Calculated properties

[LDA] ReCaF₆ (R3̄), uniaxially strained by -2.4% along [0001], zero transverse strain: magnetic moment = 0.38 μB/atom